When cubic Co4RhIr in F-43m, No. 216 is calculated with r²SCAN, the nearest neighbours (Co–Co) is 2.33 Å, the nearest neighbours (Co–Ir) is 2.74 Å and the nearest neighbours (Co–Rh) is 2.74 Å. We ran r²SCAN on tetragonal Sc2SbO2 in I4/mmm, No. 139 and found that its nearest neighbours (Sc–O) is 2.07 Å and its nearest neighbours (Sc–Sb) is 3.34 Å. We ran r²SCAN+U on trigonal SrZnMnF6 in P312, No. 149 and found that its nearest neighbours (Zn–F) is 2.03 Å, its nearest neighbours (Mn–F) is 2.11 Å and its nearest neighbours (Sr–F) is 2.44 Å. When monoclinic CsBaVTe4 in P21/m, No. 11 is calculated with r²SCAN+rVV10, the nearest neighbours (V–Te) is 2.47 Å, the nearest neighbours (Ba–Te) is 3.48 Å and the nearest neighbours (Cs–Te) is 3.81 Å. We ran r²SCAN+rVV10 on Rb3Np2ZrS6 in C2/m and found that its nearest neighbours (Zr–S) is 2.64 Å, its nearest neighbours (Np–S) is 2.80 Å and its nearest neighbours (Rb–S) is 3.24 Å. When monoclinic BaYBSe4 in P21/m, No. 11 is calculated with r²SCAN+rVV10, the nearest neighbours (B–Se) is 2.06 Å, the nearest neighbours (Y–Se) is 2.83 Å and the nearest neighbours (Ba–Se) is 3.20 Å. We ran r²SCAN on cubic Li3TlZn4F12 in Im-3, No. 204 and found that its nearest neighbours (Li–F) is 1.98 Å, its nearest neighbours (Zn–F) is 2.05 Å and its nearest neighbours (Tl–F) is 2.80 Å. When rhombohedral Ni2PdCu3 in R-3m, No. 166 is calculated with r²SCAN, the nearest neighbours (Ni–Cu) is 2.52 Å and the nearest neighbours (Pd–Cu) is 2.55 Å. When rhombohedral CaLa2Ni8Pt in R-3m, No. 166 is calculated with r²SCAN, the nearest neighbours (Ni–Ni) is 2.39 Å, the nearest neighbours (Ni–Pt) is 2.71 Å, the nearest neighbours (Ca–Ni) is 2.90 Å and the nearest neighbours (La–Ni) is 2.90 Å. When orthorhombic Ba3SrSb2 in Immm, No. 71 is calculated with r²SCAN+rVV10, the nearest neighbours (Ba–Sb) is 3.51 Å and the nearest neighbours (Sr–Sb) is 3.56 Å. We ran r²SCAN+U on monoclinic Na2LiVF6 in P21/c, No. 14 and found that its nearest neighbours (V–F) is 1.94 Å, its nearest neighbours (Li–F) is 2.02 Å and its nearest neighbours (Na–F) is 2.27 Å. We ran r²SCAN on tetragonal LaCu2GeSi in I4mm, No. 107 and found that its nearest neighbours (Cu–Si) is 2.40 Å, its nearest neighbours (Cu–Ge) is 2.48 Å and its nearest neighbours (La–Ge) is 3.20 Å. We ran r²SCAN+rVV10 on CsAgS4 in P212121 and found that its nearest neighbours (S–S) is 2.05 Å, its nearest neighbours (Ag–S) is 2.51 Å and its nearest neighbours (Cs–S) is 3.47 Å. When orthorhombic FrCoAmS3 in Cmcm, No. 63 is calculated with r²SCAN+rVV10, the nearest neighbours (Co–S) is 2.27 Å, the nearest neighbours (Am–S) is 2.74 Å and the nearest neighbours (Fr–S) is 3.54 Å. We ran r²SCAN on hexagonal Rb3NaIr2O9 in P63/mmc, No. 194 and found that its nearest neighbours (Ir–O) is 1.81 Å, its nearest neighbours (Na–O) is 2.35 Å and its nearest neighbours (Rb–O) is 3.02 Å. When rhombohedral Li4Y3NpSe8 in R-3m, No. 166 is calculated with r²SCAN, the nearest neighbours (Li–Se) is 2.82 Å, the nearest neighbours (Y–Se) is 2.86 Å and the nearest neighbours (Np–Se) is 2.92 Å.